DFT results

r2SCAN+rVV10 gives a slab model of the orthorhombic Pca21 Hf0.5Zr0.5O2 (100) surface (free-standing, 6 cation layers) (polar axis: c, ordering: alternate Hf/Zr planes, surface substitution: O → NH, count on each face: 1 per 26 Å² cell) (remark: not checked against measurements; sensitive to the arrangement of H) an E_vac(P+ face) − E_vac(P− face) of -0.21 eV and a Δ(E_vac − E_VBM) relative to the bare film (bulk VBM, mean of the two faces) of -1.05 eV. PBEsol on r2SCAN+rVV10 geometries gives a slab model of the orthorhombic Pca21 HfO2 (001) surface (free-standing, 2 cation layers) (polar axis [001], 2 H2O added to each side of the 26 Å² surface cell, positive and negative refer to the as-cut polarization) (remark: not checked against measurements; the film left that phase as it relaxed, and what it became depends on the search; sensitive to the arrangement of H) an E_vac(P+ face) − E_vac(P− face) of 0.00 eV. r2SCAN on r2SCAN+rVV10 geometries predicts that a free-standing (011) film of 8 cation layers cut from polar orthorhombic (Pca21) ZrO2 (polar axis c, with 1 HF taken up on each face per 38 Å² cell) (remark: not checked against measurements; it may have no barrier to the lower form; sensitive to the arrangement of H; only metastable) has an E_vac(P+ face) − E_vac(P− face) of -1.80 eV.